Calculated properties

crystal & system & functional & remark & Gibbs free energy change for forming the intermediate adduct from the separated reactants at 25 °C [kJ/mol] \\
\hline
aqueous cleavage of the Si-O bond of Si(OH)2-O in the ring Si(OH)2O(Si(OH)2O)2 (a cluster model of strained SiO2) by HF2⁻ & 3 additional explicit water molecules, 1 M etchant, associative mechanism & r2SCAN-D4/SMD//B3LYP-D4 & this method missed its lab check & 1.2 \\